Computed values

Q: What does PBEsol give for Ca2ZrO4 in Pbam?
A: The electron effective mass is 0.91 mₑ.

Q: What does HSE06 give for Zn2Ge2P2SbAs in P1 (+2.4% biaxial strain in the (001) plane)?
A: The volume is 23 Å3/atom.